First-principles data

With DFT-PBEsol, we obtain for C1 Cd1 Cl1 K1 O3 (#187) a calculated energy gap of 1.47 eV.
With DFT-PBEsol, we obtain for As1 Ga4 In3 P6 (#8) ((100) in-plane biaxial strain of -2.25%) a calculated energy gap of 0.97 eV.
Calculations on C4 O1 Zr8 (#115) ((001) in-plane biaxial strain of +1.5%) with DFT-PBEsol yield a calculated energy gap of 0.00 eV.
With DFT (r2SCAN), we obtain for Ni7Pt2 (P-62m) a calculated energy gap of 0.00 eV.